DFT results

PBEsol run on ScGaAl₂N₄ [P-42m], applied [001]–[100] shear of +2.25% (remark: doubtful) finished: hole effective mass (harmonic mean over directions) = 2.232 m0